Computed values

With optB88-vdW, we obtain for In2SeS (P2/m) (remark: doubtful: it includes the strain energy of another functional's geometry) an enthalpy of mixing ΔH_mix from the R-3m end members InS and InSe of 2.811 meV/atom.
Calculations on ordered InSe0.25S0.75 (Pm, No. 6) with vdW-DF-C09 yield an enthalpy of mixing ΔH_mix from the R-3m end members InS and InSe of 3.667 meV/atom.